Simulation summary

Formula; Case; Functional; Remark; Intensity-weighted mean harmonic frequency [cm⁻¹]
alpha-cristobalite SiO2 (101) surface carrying 4.9 × 10¹⁴ single silanols/cm²; "band of the antisymmetric C-H stretch of CH3 bonded to N (the lower in wavenumber of 2 such; 5 modes per cell) at the reacting site after the step O-SiMe3* + ZrCp(NMe2)3 → O-Zr(C5H5)(NMe2)2* + SiMe3(NMe2) (earlier: SiMe3(NMe2) binds at O-H and loses NMe2 as HNMe2), 1.6 nm² supercell"; rev-vdW-DF2; "such values missed their lab check in r2SCAN+rVV10; the product may have lower forms"; 2909